When ligand dissociation on Al/Ni-terminated NiAl(110) (*Ni(cyclo[CCHCHCHCH])(NO) → *Ni(NO) + *cyclo[CCHCHCHCH]) is calculated with RPBE//rev-vdW-DF2 (remark: this method puts whole depositions too far uphill), the reaction energy for separately adsorbed reactants and products is 0.47 eV.
We ran HSE06 on r²SCAN geometries on an O atom (bonded to 4 Zn; 3.18 Å from the defect) at an O vacancy (charge 0; the missing O was bonded to 2 Ga and 1 Zn; nearest metals Ga at 1.6 Å, Ga at 1.6 Å, Zn at 2.4 Å, Zn at 3.2 Å and Zn at 3.6 Å) in amorphous In-Ga-Zn oxide (In:Ga:Zn = 1:1:2) (remark: such values missed their lab check; a learned potential made the glass) and found that its C_Q(¹⁷O) is -2.75 MHz.
When CH3C(N)NC(CH2)CHO adsorbed on the Cu(111) surface is calculated with rev-vdW-DF2, the sum of net atomic Bader charges over the adsorbate is -1.30 e, the adsorption-induced work function change at a coverage of one adsorbate per 0.9 nm² is -0.35 eV and the highest adsorbate normal-mode frequency (harmonic approximation) is 3081 cm^-1.
We ran LAK on r²SCAN geometries on an O atom (bonded to 2 In and 2 Zn; 3.97 Å from the defect) at an O vacancy (charge 0; the missing O was bonded to 2 In, 1 Ga and 1 Zn; nearest metals In at 1.9 Å, In at 2.2 Å, Ga at 2.4 Å, Zn at 3.0 Å and Zn at 3.4 Å) in amorphous InGaZnO_x (In/Ga/Zn molar ratio 2/1/3) (remark: such values missed their lab check; a learned potential made the glass; includes a lasting rearrangement of the glass) and found that its C_Q(¹⁷O) is 3.40 MHz.
When cubic (B1) Al0.67Sc0.33N with 2.08% cation-site Mg and 2.08% anion-site O substitution (zero stress, one Al31Sc16MgN47O special quasirandom structure (SQS)) is calculated with LDA (remark: the same calculation in HSE06 missed its lab check), the calculated E_gap (counting any defect levels) is 1.24 eV.
When the reaction Zr-O + H2 → Zr-H + H-O of one molecule with one Zr-O bond in amorphous ZrO2 network (single reaction site chosen for low E_product, 2.16 Å bond, first shell of attacked Zr: 6 O, of leaving O: 3 Zr, θ at O = 101° and 102° relative to the bond) is calculated with PBE0-D3(BJ) on r²SCAN+rVV10 geometries (remark: not checked against measurements; a learned potential made the glass; other bonds change too; the search is unsure in glasses with a metal; includes a lasting rearrangement of the glass), the pre-reactive complex energy relative to the separated reactants (free molecule and empty glass) is 0.94 eV.
We ran r²SCAN-D4//ωB97X-D3(BJ) on gaseous ReO3Cl (name: chlorotrioxorhenium) (remark: not checked against measurements) and found that its IE_v is 11.96 eV, its adiabatic IP is 11.75 eV, its EA_vert is 1.28 eV, its EA_ad is 1.76 eV and its vertical electron detachment energy of the anion is 2.35 eV.
We ran rev-vdW-DF2 on adsorbed CH3CC on the Al-terminated γ-TiAl(110) surface and found that its sum of net atomic Bader charges over the adsorbate is -2.60 e, its adsorption-induced work function change at a coverage of one adsorbate per 1.37 nm² is -0.20 eV and its highest adsorbate normal-mode frequency (harmonic approximation) is 2974 cm^-1.
We ran r²SCAN-D4//ωB97X-D3(BJ) on the reaction Ir(PF3)3(g) + e⁻ → Ir(PF3)2⁺(g) + PF3(g) + 2e⁻ (remark: not checked against measurements) and found that its thermochemical reaction threshold ΔE(0 K) is 9.62 eV.
When free-standing 2H-WSe2 monolayer with an adsorbed Ta atom is calculated with HSE06 (remark: the same atoms are lower as another defect; such sites, shapes and spins missed their lab check), the height of the Ta atom above the outermost atomic plane (q = 0) is 0.11 Å, the Bader charge on Ta (q = 0) is 1.16 e, the total spin magnetisation (q = -1) is 0.0 μB, the d(Ta–Se) to the nearest neighbour at q = -1 is 2.42 Å and the Bader charge on Ta (q = -1) is 1.19 e.
We ran B2GP-PLYP-D3(BJ)//ωB97X-D3(BJ) on the gas-phase dissociative ionization e⁻ + Ru(CO)3 → Ru(CO)2⁺ + CO + 2 e⁻ (remark: not checked against measurements) and found that its thermochemical reaction threshold ΔE(0 K) is 9.56 eV.
We ran HSE06 on the complex formed by a Be monovacancy and an O monovacancy in bromellite (BeO) (lowest formation energy configuration for each q) (remark: not checked against measurements) and found that its trap level Et − Ev (0/-1) is 5.49 eV, its pressure coefficient of ε(0/-1) − EV is -14 meV/GPa and its pressure coefficient of the depth of the (0/-1) charge transition level below the conduction band edge is 64 meV/GPa.